Simulation summary

r2SCAN meta-GGA predicts that Au on Si's site at the perfect screw dislocation in Si in Fd-3m (Burgers vector 1/2⟨110⟩, line along ⟨110⟩, core structure: glide set, reconstructed with a double period, one defect per 15.4 Å of line) (remark: this method missed its lab check) has a segregation energy to the dislocation with E_F at VBM + 0.21 eV, sign chosen so that positive means attraction of 1.57 eV and a segregation energy to the dislocation with E_F at VBM + 0.57 eV, sign chosen so that positive means attraction of 1.64 eV.

r2SCAN meta-GGA gives Li_i at the 90° Ga-core Shockley partial in GaAs (gallium arsenide) in F-43m, No. 216 (Burgers vector 1/6⟨112⟩, line along ⟨110⟩, glide plane (111), core structure: glide set, with the double-period reconstruction, one defect per 16.0 Å of line) (remark: this method missed its lab check in Si; includes the potential of a charged line, which depends on the cell) a segregation energy to the dislocation with E_F at VBM + 0.21 eV, sign chosen so that positive means attraction of 0.59 eV and a segregation energy to the dislocation with E_F at VBM + 0.82 eV, sign chosen so that positive means attraction of 0.59 eV.

HSE06 on r2SCAN geometries gives He_i at the Lomer dislocation in Ge (germanium) in Fd-3m, No. 227 (Burgers vector 1/2⟨110⟩, line along ⟨110⟩, glide plane (001), core structure: 5/7 ring, one defect per 16.1 Å of line) (remark: the same calculation in r2SCAN missed its lab check in Si; an electronic state is unsure; the crystal between the cell's cores is strongly sheared) a defect–dislocation binding energy for q = 0, positive for attraction of 0.54 eV.

HSE06 on r2SCAN geometries gives S on C's site at the C core of the 30° Shockley partial in SiC in F-43m (Burgers vector 1/6⟨112⟩, line along ⟨110⟩, glide plane (111), core structure: glide set, with its core atoms paired along the line, one defect per 12.3 Å of line) (remark: the same calculation in r2SCAN missed its lab check in Si) a segregation energy to the dislocation with E_F at VBM + 0.53 eV, sign chosen so that positive means attraction of 0.79 eV and a segregation energy to the dislocation with E_F at VBM + 2.23 eV, sign chosen so that positive means attraction of 3.04 eV.

dielectric-dependent r2SCAN hybrid on r2SCAN geometries predicts that Ni substituting for In at the In core of a 90° Shockley partial in InP (indium phosphide) in F-43m, No. 216 (Burgers vector 1/6⟨112⟩, line along ⟨110⟩, glide plane (111), core structure: glide set, with the double-period reconstruction, one defect per 16.7 Å of line) (remark: the same calculation in r2SCAN missed its lab check in Si; includes the potential of a charged line, which depends on the cell) has a defect–dislocation binding energy (>0 attractive), Fermi level 64% up the band gap, core charge +2, bulk charge -1 of 0.38 eV.